According to B2GP-PLYP-D3(BJ)//ωB97X-D3(BJ), the gas-phase dissociative ionization e⁻ + Si2H3 → SiH2Si⁺ + H + 2 e⁻ (parent molecule: disilenyl radical) (remark: not checked against measurements) has a thermochemical threshold Eth(0 K) of 10.43 eV. At the LAK ΔSCF on r2SCAN geometries level, an O atom (bonded to 1 Ti at 1.70 Å and 1 Mg at 1.96 Å with an angle of 127°; bonded to the added Mg; 2.0 Å into the monoclinic HfO2(010) from the electrode's outer plane) at Mg on Hf's site (3.2 Å into the monoclinic HfO2(010) from the electrode's outer plane) in a stack of monoclinic HfO2(010) slab contacted on both sides by TiN(001), with a surplus of 3.7 O atoms nm⁻² (remark: atoms' shifts narrowly missed their lab check; one small model of the interface; the oxide's binding energies are probably too high) shows a Fermi-level-referenced O 1s binding energy (calibrated with one measured line) of 529.45 eV. According to rev-vdW-DF2, SiN(CH3)2 adsorbed on the Si-terminated (10-11) surface of hexagonal MoSi2 has a sum of net atomic Bader charges over the adsorbate of 0.13 e, a work function change upon adsorption at one adsorbate per 1.07 nm² of -0.80 eV and a highest harmonic wavenumber of the adsorbate of 3010 cm^-1. According to RPBE//rev-vdW-DF2, H2(a) → 2 H(a) over Rh(111) (remark: not checked against measurements) has a reaction energy E_rxn, non-interacting separate adsorbates of -0.53 eV. At the B2GP-PLYP-D3(BJ)//ωB97X-D3(BJ) level, the dipolar dissociation (DD) channel e⁻ + GeF3(OH) → F⁻ + [GeF2(OH)]⁺ + e⁻ (gas phase) (remark: not checked against measurements) shows a thermochemical threshold Eth(0 K) of 11.18 eV. At the ωB97M-V//ωB97X-D3(BJ) level, H⁻ production by DEA to gas-phase BaH2 with BaH as the neutral fragment (remark: not checked against measurements) shows a thermochemical threshold Eth(0 K) of 1.78 eV. At the optB88-vdW//rev-vdW-DF2 level, AlH2Cl/W(110) (remark: the same calculation in rev-vdW-DF2 missed its lab check on binding energies; some starts fell apart, so it may be short-lived) shows a harmonic-oscillator adsorption free energy at 10 Pa, 200 °C of -2.00 eV, a harmonic-oscillator adsorption free energy at 10 Pa, 300 °C of -1.75 eV and a harmonic-oscillator adsorption free energy at 10 Pa, 400 °C of -1.50 eV. According to RPBE on rescaled r2SCAN geometries, a free-standing 3.11 nm thick (110) film of copper dialuminide (I4/mcm) (29 atomic planes thick, aluminum outermost on each side, initially 1.35 Å from the aluminum plane beneath, conduction along [001] at 300 K) (remark: not checked against measurements) has a ballistic Landauer conductance per unit width at μ − EF = -0.2 eV of 34.3 G₀/nm, a ballistic Landauer conductance per unit width at μ − EF = -0.1 eV of 36.9 G₀/nm, a ballistic Landauer conductance per unit width at μ − EF = +0.1 eV of 36.1 G₀/nm and a ballistic Landauer conductance per unit width at μ − EF = +0.2 eV of 34.0 G₀/nm. At the LAK level, a substitutional lanthanum defect (La_Hf) in a junction of orthorhombic Hf0.5Zr0.5O2 between two W(001) slabs (2.4 Å from the electrode's outer plane at interface 1, at a site bonded to 6 O, 7.5×10¹³ per cm²) (remark: one site in one model; includes another atom's leaving its site) shows a Bader charge transfer from defect to electrode, in electrons gained by the electrode of -0.11 and a Bader partial charge of La of 1.97 e. At the ωB97X-D3(BJ) level, gaseous In(acac) (name: (acetylacetonato)indium) shows an E_ZPE of 3.060 eV. According to r²SCAN, an O atom (bonded to 1 In and 2 Ga; 2.65 Å from the defect) at an O vacancy holding one H (charge -1; as H on metal; the missing O was bonded to 2 In and 2 Ga; nearest metals Ga at 1.9 Å, Ga at 2.4 Å, In at 2.5 Å, In at 2.6 Å and In at 2.7 Å) in In-Ga-O in the amorphous phase (In:Ga at. ratio 1:2) (remark: not checked against measurements; a learned potential made the glass; metals trap two of the electrons, and in HSE06 such forms are almost never as stable as charge +1; without the cell's charged background, about 0.2 eV higher per unit of positive charge; with the core hole its sign may differ) has an initial-state O 1s core-level binding energy shift relative to the O average in the defect-free film of -0.39 eV and an O 1s BE shift (initial state only, same atom, defective minus pristine) of 0.02 eV. According to HSE, a F_i-Ge_Ga pair in gallium nitride (minimum-energy configuration at every charge state) (remark: not checked against measurements) has a P_min (q = 0), lowest principal value of the elastic dipole tensor Pij (P > 0 for expansion) of 7.8 eV, a second-largest principal component of the elastic dipole tensor for charge state 0 (positive if the defect expands the lattice) of 8.0 eV and a largest principal value of the elastic dipole tensor in charge state 0 (positive for lattice expansion) of 8.5 eV. At the r2SCAN on r2SCAN+rVV10 geometries level, a C atom (in C2H5S; bonded to 3 H and C) of reacted EtSH (split into C2H5S (on Co) and H (on Co)) on bare (0001)-oriented cobalt surface (adsorbed at a surface density of 1.19 × 10¹⁴ per cm²) (remark: other products may be lower) shows a Bader effective charge of carbon in the ground state of 0.02 e. According to PBEsol + Landauer transport, the bcc Mo(110) / Si-terminated fluorite NiSi2(111) junction (listed from the bottom up, matched at 15:8 surface cells, strained by up to 1.7%, each crystal's close-packed rows turned from the last one's by 5°) (remark: the same calculation in r2SCAN missed its lab check on sharp joins of pure metals; an idealized interface) has an area-specific resistance of 1.92 fΩ m², a mean electron reflectance for upward incidence from the lower Mo of 74.3 %, an average electron reflection probability on incidence from the upper NiSi2 of 46.5 % and a Landauer conductance per unit area of 0.3145 ×10¹⁵ S/m². According to DD-r2SCAN, a V_Ga-Ge_Ga pair in monoclinic gallium oxide (minimum-energy configuration at every charge state) (remark: the supercell may bias an open shell's anisotropy; not checked against measurements) has a P_min (q = 0), lowest principal value of the elastic dipole tensor Pij (P > 0 for expansion) of -19.5 eV, a second-largest principal component of the elastic dipole tensor for charge state 0 (positive if the defect expands the lattice) of -6.7 eV and a largest principal value of the elastic dipole tensor in charge state 0 (positive for lattice expansion) of 1.9 eV. According to r2SCAN ΔSCF, an O atom (neighbours Ga at 1.78 Å (which has 4 O), Ga at 1.79 Å (5 O); 2.93 Å from the defect) at an O vacancy (charge 0; the missing O was bonded to 3 Ga; nearest metals Ga at 1.4 Å, Ga at 1.5 Å, Ga at 2.1 Å, Ga at 3.2 Å and Ga at 3.3 Å) in Ga-Zn-O in the amorphous phase (Ga:Zn at. ratio 5:1) (remark: not checked against measurements; a learned potential made the glass) has an oxygen 1s core-level binding energy minus its mean value in the film without defects of -1.32 eV.